Simulation summary

formula & symmetry & case & functional & remark & result \\
\hline
monoclinic hafnium oxide & - & titanium in an interstitial position (Ti(i)), at the global minimum of its migration energy profile & HSE06 hybrid DFT & not checked against measurements & lowest principal value of the elastic dipole (positive if it expands the crystal) (charge +2, Fermi level at the valence band top) -0.8 eV; middle principal value of the elastic dipole (positive if it expands the crystal) (charge +2, Fermi level at the valence band top) 11.5 eV; highest principal value of the elastic dipole (positive if it expands the crystal) (charge +2, Fermi level at the valence band top) 21.5 eV \\
beta-silicon nitride & P63/m & aluminum in an interstitial position (Al(i)), at the global minimum of its migration energy profile & HSE06 hybrid DFT & not checked against measurements & lowest principal value of the elastic dipole (positive if it expands the crystal) (charge +3, Fermi level at the valence band top) 0.7 eV; middle principal value of the elastic dipole (positive if it expands the crystal) (charge +3, Fermi level at the valence band top) 0.7 eV; highest principal value of the elastic dipole (positive if it expands the crystal) (charge +3, Fermi level at the valence band top) 3.2 eV \\
rutile germanium dioxide & - & defect pair of a vacant oxygen site and a fluorine atom occupying an oxygen lattice site (VO–FO), most stable configuration of each charge state & r2SCAN meta-GGA & the pair may not be bound; not checked against measurements & lowest principal value of the elastic dipole (positive if it expands the crystal) (charge +3, Fermi level at the valence band top) -7.4 eV; middle principal value of the elastic dipole (positive if it expands the crystal) (charge +3, Fermi level at the valence band top) 10.7 eV; highest principal value of the elastic dipole (positive if it expands the crystal) (charge +3, Fermi level at the valence band top) 25.1 eV \\
rutile SnO2 & P42/mnm & Ga on Sn's site next to a vacancy of O, in its lowest form at each charge & HSEsol & the supercell may bias an open shell's anisotropy; not checked against measurements & lowest principal value of the elastic dipole (positive if it expands the crystal) (charge +2, Fermi level at the valence band top) -18.5 eV; middle principal value of the elastic dipole (positive if it expands the crystal) (charge +2, Fermi level at the valence band top) -1.2 eV; highest principal value of the elastic dipole (positive if it expands the crystal) (charge +2, Fermi level at the valence band top) 11.8 eV \\
monoclinic zirconia & - & chlorine atom occupying an oxygen lattice site (ClO), most stable configuration of each charge state & r2SCAN meta-GGA & not checked against measurements & lowest principal value of the elastic dipole (positive if it expands the crystal) (charge -1, Fermi level at the valence band top) 1.9 eV; middle principal value of the elastic dipole (positive if it expands the crystal) (charge -1, Fermi level at the valence band top) 9.1 eV; highest principal value of the elastic dipole (positive if it expands the crystal) (charge -1, Fermi level at the valence band top) 21.2 eV \\
β-silicon carbide & - & boron atom occupying a carbon lattice site (BC), most stable configuration of each charge state & r2SCAN meta-GGA & the spin is unsure; not checked against measurements & lowest principal value of the elastic dipole (positive if it expands the crystal) (charge +1, Fermi level at the valence band top) 3.9 eV; middle principal value of the elastic dipole (positive if it expands the crystal) (charge +1, Fermi level at the valence band top) 3.9 eV; highest principal value of the elastic dipole (positive if it expands the crystal) (charge +1, Fermi level at the valence band top) 12.3 eV \\
beta-gallium oxide & - & rhenium atom occupying a gallium lattice site (ReGa), most stable configuration of each charge state & DD-r2SCAN & the supercell may bias an open shell's anisotropy; not checked against measurements & lowest principal value of the elastic dipole (positive if it expands the crystal) (charge +1, Fermi level at the valence band top) 4.6 eV; middle principal value of the elastic dipole (positive if it expands the crystal) (charge +1, Fermi level at the valence band top) 6.9 eV; highest principal value of the elastic dipole (positive if it expands the crystal) (charge +1, Fermi level at the valence band top) 7.2 eV \\
aluminum nitride & - & silicon atom occupying an aluminum lattice site (SiAl), most stable configuration of each charge state & DD-r2SCAN & not checked against measurements & lowest principal value of the elastic dipole (positive if it expands the crystal) (charge -1, Fermi level at the valence band top) 1.1 eV; middle principal value of the elastic dipole (positive if it expands the crystal) (charge -1, Fermi level at the valence band top) 3.7 eV; highest principal value of the elastic dipole (positive if it expands the crystal) (charge -1, Fermi level at the valence band top) 9.1 eV \\
diamond (carbon) & - & osmium on a lattice site (OsC), most stable configuration of each charge state & DD-r2SCAN & - & lowest principal value of the elastic dipole (positive if it expands the crystal) (charge -1, Fermi level at the valence band top) 40.5 eV; middle principal value of the elastic dipole (positive if it expands the crystal) (charge -1, Fermi level at the valence band top) 40.5 eV; highest principal value of the elastic dipole (positive if it expands the crystal) (charge -1, Fermi level at the valence band top) 46.5 eV \\
zinc oxide & - & manganese atom occupying a zinc lattice site (MnZn), most stable configuration of each charge state & DD-r2SCAN & not checked against measurements & lowest principal value of the elastic dipole (positive if it expands the crystal) (charge +2, Fermi level at the valence band top) 2.2 eV; middle principal value of the elastic dipole (positive if it expands the crystal) (charge +2, Fermi level at the valence band top) 4.9 eV; highest principal value of the elastic dipole (positive if it expands the crystal) (charge +2, Fermi level at the valence band top) 8.9 eV \\
ordered Hf0.5Zr0.5O2 & Pc & oxygen–hafnium divacancy (VO–VHf), atomically ordered alloy, global-minimum geometry for each charge state q & DD-r2SCAN & the supercell may bias an open shell's anisotropy; not checked against measurements & lowest principal value of the elastic dipole (positive if it expands the crystal) (charge -3, Fermi level at the valence band top) 2.3 eV; middle principal value of the elastic dipole (positive if it expands the crystal) (charge -3, Fermi level at the valence band top) 13.6 eV; highest principal value of the elastic dipole (positive if it expands the crystal) (charge -3, Fermi level at the valence band top) 15.5 eV \\
IGZO & P2/m & defect pair of fluorine in an interstitial position and fluorine in an interstitial position (F(i)–F(i)), ordered cation sublattice, most stable configuration taken separately for each charge state & HSE06 hybrid DFT & not checked against measurements & lowest principal value of the elastic dipole (positive if it expands the crystal) (charge -2, Fermi level at the valence band top) 5.0 eV; middle principal value of the elastic dipole (positive if it expands the crystal) (charge -2, Fermi level at the valence band top) 21.2 eV; highest principal value of the elastic dipole (positive if it expands the crystal) (charge -2, Fermi level at the valence band top) 29.9 eV \\
alpha-alumina & R-3c & copper atom occupying an aluminum lattice site (CuAl), most stable configuration of each charge state & r2SCAN meta-GGA & not checked against measurements & lowest principal value of the elastic dipole (positive if it expands the crystal) (charge -2, Fermi level at the valence band top) 1.8 eV; middle principal value of the elastic dipole (positive if it expands the crystal) (charge -2, Fermi level at the valence band top) 21.7 eV; highest principal value of the elastic dipole (positive if it expands the crystal) (charge -2, Fermi level at the valence band top) 21.7 eV \\
alpha-quartz silica & P3221 & platinum atom occupying a silicon lattice site (PtSi), most stable configuration of each charge state & DD-r2SCAN & the supercell may bias an open shell's anisotropy; not checked against measurements & lowest principal value of the elastic dipole (positive if it expands the crystal) (charge 0) 0.2 eV; middle principal value of the elastic dipole (positive if it expands the crystal) (charge 0) 4.1 eV; highest principal value of the elastic dipole (positive if it expands the crystal) (charge 0) 14.5 eV \\
gallium nitride & - & tantalum in an interstitial position (Ta(i)), most stable configuration of each charge state & r2SCAN meta-GGA & the same atoms are lower as another defect; not checked against measurements & lowest principal value of the elastic dipole (positive if it expands the crystal) (charge +3, Fermi level at the valence band top) 21.7 eV; middle principal value of the elastic dipole (positive if it expands the crystal) (charge +3, Fermi level at the valence band top) 32.9 eV; highest principal value of the elastic dipole (positive if it expands the crystal) (charge +3, Fermi level at the valence band top) 33.5 eV \\
silicon & - & yttrium in an interstitial position (Y(i)), most stable configuration of each charge state & DD-r2SCAN & the spin is unsure & lowest principal value of the elastic dipole (positive if it expands the crystal) (charge +1, Fermi level at the valence band top) 13.7 eV; middle principal value of the elastic dipole (positive if it expands the crystal) (charge +1, Fermi level at the valence band top) 13.7 eV; highest principal value of the elastic dipole (positive if it expands the crystal) (charge +1, Fermi level at the valence band top) 16.4 eV \\
theta-tantalum nitride & P-6m2 & hydrogen atom occupying a nitrogen lattice site (HN) & DFT (PBEsol) & not checked against measurements & lowest principal value of the elastic dipole (positive if it expands the crystal) -2.3 eV; middle principal value of the elastic dipole (positive if it expands the crystal) 1.0 eV; highest principal value of the elastic dipole (positive if it expands the crystal) 8.3 eV \\
hafnium silicate & I41/amd & defect pair of a vacant oxygen site and a fluorine atom occupying an oxygen lattice site (VO–FO), most stable configuration of each charge state & DD-r2SCAN & not checked against measurements & lowest principal value of the elastic dipole (positive if it expands the crystal) (charge -1, Fermi level at the valence band top) -6.3 eV; middle principal value of the elastic dipole (positive if it expands the crystal) (charge -1, Fermi level at the valence band top) -1.7 eV; highest principal value of the elastic dipole (positive if it expands the crystal) (charge -1, Fermi level at the valence band top) 4.3 eV \\
B20 cobalt monosilicide & P213 & silver atom occupying a cobalt lattice site (AgCo) & r2SCAN meta-GGA & not checked against measurements & lowest principal value of the elastic dipole (positive if it expands the crystal) 12.3 eV; middle principal value of the elastic dipole (positive if it expands the crystal) 12.3 eV; highest principal value of the elastic dipole (positive if it expands the crystal) 16.5 eV \\
zircon (ZrSiO4) & - & yttrium atom occupying a zirconium lattice site (YZr), most stable configuration of each charge state & HSEsol & the supercell may bias an open shell's anisotropy; not checked against measurements & lowest principal value of the elastic dipole (positive if it expands the crystal) (charge 0) 10.7 eV; middle principal value of the elastic dipole (positive if it expands the crystal) (charge 0) 13.6 eV; highest principal value of the elastic dipole (positive if it expands the crystal) (charge 0) 16.6 eV \\
rock-salt TiN & Fm-3m & Re on Ti's site & RPBE & not checked against measurements & lowest principal value of the elastic dipole (positive if it expands the crystal) 0.7 eV; middle principal value of the elastic dipole (positive if it expands the crystal) 1.3 eV; highest principal value of the elastic dipole (positive if it expands the crystal) 1.3 eV \\
MnP-type nickel monosilicide & - & defect pair of a vacant nickel site and a silver atom occupying a nickel lattice site (VNi–AgNi), at the global minimum of its migration energy profile & RPBE & a rival form or path lies close; not checked against measurements & lowest principal value of the elastic dipole (positive if it expands the crystal) 3.0 eV; middle principal value of the elastic dipole (positive if it expands the crystal) 4.1 eV; highest principal value of the elastic dipole (positive if it expands the crystal) 4.4 eV \\
bixbyite In2O3 & Ia-3 & Ni on In's site, in its lowest form at each charge & DD-r2SCAN & the supercell may bias an open shell's anisotropy; not checked against measurements & lowest principal value of the elastic dipole (positive if it expands the crystal) (charge -1, Fermi level at the valence band top) -5.7 eV; middle principal value of the elastic dipole (positive if it expands the crystal) (charge -1, Fermi level at the valence band top) -5.7 eV; highest principal value of the elastic dipole (positive if it expands the crystal) (charge -1, Fermi level at the valence band top) -4.8 eV \\
C-type scandium oxide & - & lithium in an interstitial position (Li(i)), at the global minimum of its migration energy profile & r2SCAN meta-GGA & a rival form or path lies close; not checked against measurements & lowest principal value of the elastic dipole (positive if it expands the crystal) (charge +1, Fermi level at the valence band top) 3.9 eV; middle principal value of the elastic dipole (positive if it expands the crystal) (charge +1, Fermi level at the valence band top) 5.0 eV; highest principal value of the elastic dipole (positive if it expands the crystal) (charge +1, Fermi level at the valence band top) 7.0 eV \\
C54 titanium disilicide & Fddd & indium atom occupying a titanium lattice site (InTi) & r2SCAN meta-GGA & not checked against measurements & lowest principal value of the elastic dipole (positive if it expands the crystal) 5.6 eV; middle principal value of the elastic dipole (positive if it expands the crystal) 10.9 eV; highest principal value of the elastic dipole (positive if it expands the crystal) 13.5 eV \\
alpha-molybdenum disilicide & - & rhenium atom occupying a molybdenum lattice site (ReMo) & r2SCAN meta-GGA & not checked against measurements & lowest principal value of the elastic dipole (positive if it expands the crystal) -5.1 eV; middle principal value of the elastic dipole (positive if it expands the crystal) -1.0 eV; highest principal value of the elastic dipole (positive if it expands the crystal) -1.0 eV \\
sphalerite (zinc sulfide) & - & phosphorus atom occupying a sulfur lattice site (PS), most stable configuration of each charge state & r2SCAN meta-GGA & not checked against measurements & lowest principal value of the elastic dipole (positive if it expands the crystal) (charge +1, Fermi level at the valence band top) 2.6 eV; middle principal value of the elastic dipole (positive if it expands the crystal) (charge +1, Fermi level at the valence band top) 10.2 eV; highest principal value of the elastic dipole (positive if it expands the crystal) (charge +1, Fermi level at the valence band top) 12.3 eV \\
rhombohedral perovskite lanthanum aluminate & - & oxygen–aluminum divacancy (VO–VAl), most stable configuration of each charge state & DD-r2SCAN & rough, as the host's stress is far from linear; the supercell may bias an open shell's anisotropy; not checked against measurements & lowest principal value of the elastic dipole (positive if it expands the crystal) (charge -2, Fermi level at the valence band top) 1.3 eV; middle principal value of the elastic dipole (positive if it expands the crystal) (charge -2, Fermi level at the valence band top) 8.7 eV; highest principal value of the elastic dipole (positive if it expands the crystal) (charge -2, Fermi level at the valence band top) 8.9 eV \\